{"formula": "Si(100)-(2×1), with one H on each dimer atom, then modified (H replaced by I: 3.4 per nm²)", "case": "recoil ejection of I from the surface, kick along the outward normal to the I atom, which has 1 I-Si bond to the surface and is outermost, 1.18 nm² cell at 0 K, one trajectory after a recoil of 4.355 eV", "xc": "r2SCAN molecular dynamics", "backward pull on the I atom 20.59 fs into the trajectory [eV/Å]": 1.86, "backward pull on the I atom 42.59 fs into the trajectory [eV/Å]": 2.00, "backward pull on the I atom 71.19 fs into the trajectory [eV/Å]": 1.84, "backward pull on the I atom 106.39 fs into the trajectory [eV/Å]": 1.34, "backward pull on the I atom 152.59 fs into the trajectory [eV/Å]": 0.43}
{"formula": "hydroxylated β-Ga2O3(010), with 5.8 terminal OH and 5.8 bridging OH per nm²", "case": "surface Ga atom (bonded to 4 O, and to 2 O of the adsorbate; 1.9 Å below the adsorbate-free surface's top heavy atom) beside the adsorbed product of the step OH* + AcOH → OAc* + H2O, coverage 0.73 per nm²", "xc": "r2SCAN ΔSCF on r2SCAN+rVV10 geometries", "remark": "its lab check passed, but had no case like this; the product may have lower forms", "ΔEB(Ga 2p3/2) relative to the substrate line [eV]": 0.06, "initial-state part of BE(Ga 2p3/2) − BE(substrate Ga 2p3/2) [eV]": -0.13, "Ga 2p3/2 core-level shift from the substrate line (final-state part only) [eV]": 0.19}
{"formula": "Nb (niobium)", "sg": "#229", "case": "substrate-free layer, 0.7 nm thick, parallel to the (110) plane, 3 layers of atoms, upper face decorated with ordered fluorine adatoms (6.4 nm⁻²), J ∥ [1-1-1], T = 300 K", "xc": "RPBE on rescaled r2SCAN geometries", "remark": "not checked against measurements", "ballistic conductance per width G/W at -0.2 eV relative to the Fermi level [G₀/nm]": 9.53, "ballistic conductance per width G/W at -0.1 eV relative to the Fermi level [G₀/nm]": 9.30, "ballistic conductance per width G/W at +0.1 eV relative to the Fermi level [G₀/nm]": 9.47, "ballistic conductance per width G/W at +0.2 eV relative to the Fermi level [G₀/nm]": 9.85}
{"formula": "Co(tmeda)Cl2 adsorbed on Co/Si-terminated CoSi(100) precovered with 20.5 Co per nm²", "case": "1.56 nm² cell, tmeda: tetramethylethylenediamine", "xc": "rev-vdW-DF2", "remark": "an adsorbed state may be short-lived; it may split as it lands", "Bader charge on the adsorbate (net) [e]": -0.28, "ΔΦ_ads [eV]": -1.45, "upper end of the adsorbate's harmonic vibrational spectrum [cm^-1]": 3062}